Simulation summary

## gas-phase ligand transfer Al(CH3)F2 + Al(CH3)3 → Al(CH3)2F + Al(CH3)2F
PBE0-D3(BJ)//ωB97X-D3(BJ) results
remark: not checked against measurements
reaction enthalpy at 298 K: -13.5 kJ/mol

## amorphous gallium-zinc oxide (1:2 Ga:Zn), Zn atom (bonded to 4 O; 3.38 Å from the defect) at interstitial H (charge -1; as a hydroxyl; nearest metals Zn at 2.2 Å, Zn at 2.4 Å, Zn at 2.5 Å, Zn at 2.6 Å and Zn at 2.7 Å)
HSE06 on r2SCAN geometries results
remark: such values missed their lab check; a learned potential made the glass; metals trap two of the electrons, and in HSE06 such forms are almost never as stable as charge +1; includes a lasting rearrangement of the glass
quadrupole coupling C_Q of ⁶⁷Zn: 28.9 MHz

## reaction RhCp(CO)2* → RhCp(CO)* + CO* on Rh(211) precovered with 7.9 O per nm², periodic surface cell of 1.78 square nanometres
optB88-vdW//rev-vdW-DF2 results
remark: the same calculation in rev-vdW-DF2 missed its lab check on clean surfaces' barriers; the barrier may be too high, as the path starts above the reactants' lowest state; the layer rearranges into a higher form than its reference, and a lower one may exist
energy of the transition state relative to the gas-phase reactant: -1.43 eV
energy of the transition state less that on the clean surface, both relative to the gas: 3.05 eV

## Ge(110) with a full layer of F, one on each top Ge atom, etch step Cl2(g) → Cl (on its neighbour Ge) + Cl (on the site's own Ge), with the surface's Ge-Ge (the named bond) parted (the first reaction of Cl2 near the Ge-Ge chain bond of (*Ge)(*GeF)GeF2; once the site has reacted with 1 F2), in-plane supercell area: 1.36 nm2
transition-state theory on HSE06-D3(BJ)//r2SCAN+rVV10 results
remark: r2SCAN+rVV10 missed its lab check on barriers; another bond may react more easily; this method's largest rise lies between other states
log10 of the rate of crossing the barrier in s⁻¹ (from the gas at 1 Torr, per free site, 25 °C): -1.9
log10 of the rate of crossing the barrier in s⁻¹ (from the gas at 1 Torr, per free site, 250 °C): -0.1
log10 of the rate of crossing the barrier in s⁻¹ (from the gas at 1 Torr, per free site, 600 °C): 1.0
log10 of the rate constant of crossing the barrier in s⁻¹ (from the adsorbed state, 25 °C): 3.5
log10 of the rate constant of crossing the barrier in s⁻¹ (from the adsorbed state, 250 °C): 7.0
log10 of the rate constant of crossing the barrier in s⁻¹ (from the adsorbed state, 600 °C): 8.9

## (110)-oriented silicon in which every top surface atom carries one H atom, etch step (*Si)(*SiH)2SiH + F2(g) → (*Si)(*SiH)SiHF + *SiHF (F2 breaking the Si-Si chain bond), lateral cell size: 1.25 nm²
r2SCAN+rVV10 results
remark: the molecule's second half may instead land elsewhere or escape
zero-point correction to the reaction energy (from the separated reactants to the product): 0.10 eV

## the gas-phase silylation MoHCp(CO)3 + SiH4 → MoH(SiH3)(CO)3 + CpH
transition-state theory with Eckart tunneling on PW6B95-D3(BJ)//ωB97X-D3(BJ) results
remark: not checked against measurements; a lower saddle may exist
log10 of the rate constant in cm³ molecule⁻¹ s⁻¹ (100 °C, high-pressure limit): -42.4
log10 of the rate constant in cm³ molecule⁻¹ s⁻¹ (200 °C, high-pressure limit): -36.2
log10 of the rate constant in cm³ molecule⁻¹ s⁻¹ (300 °C, high-pressure limit): -32.1
log10 of the rate constant in cm³ molecule⁻¹ s⁻¹ (400 °C, high-pressure limit): -29.1

## Sc single atom on free-standing 1L 1T-PtSe2 with one V_Pt, relaxed adsorption geometry, approach from above, periodic sheet of 47 atoms
HSE06+rVV10 on r2SCAN+rVV10 geometries results
highest filled level relative to the vacuum (on the atom's side): -5.93 eV
lowest empty level relative to the vacuum (on the atom's side): -5.62 eV

## a shorted capacitor of polar (Pca21) Hf0.5Zr0.5O2 (001) between W(110) electrodes, 8 cation planes thick, ordered alloy, bcc W strained to fit the film, abrupt single-domain model, polarization counted from cubic fluorite, with Mo in place of all the outermost cations and 1 O added for each outermost cation at its top interface, polarized away from the top interface
TASK on r2SCAN+rVV10 geometries results
remark: the same calculation in HSE06 missed its lab check; sensitive to spin
electron barrier (interface that the polarization points away from): 2.64 eV
electron barrier (interface that the polarization points toward): 2.41 eV
hole barrier (interface that the polarization points away from): 2.73 eV
hole barrier (interface that the polarization points toward): 2.96 eV